We ran r2SCAN+rVV10 on a monoclinic As2Se3(021) slab in P21/c (terminated by 2 Se, with As beneath) and found that its outward displacement of the outermost Se atoms relative to the slab centre is -0.01 Å.

We ran DFT (r2SCAN) on a C15 GdRh2(100) slab (terminated by a half layer of Gd, with 2 Rh beneath) and found that its outward displacement of the outermost Gd atoms relative to the slab centre is -0.23 Å.

When the (001) surface of C24H28Nd2O26 in P-1 (ending in O over H and HO) is calculated with r2SCAN+rVV10, the outward displacement of the outermost O atoms relative to the slab centre is -0.24 Å.

When a tetragonal Sr2CaAg2(201) slab in P4/mbm (Ag-terminated, with Sr beneath) is calculated with DFT (r2SCAN), the outward displacement of the outermost Ag atoms relative to the slab centre is -0.28 Å.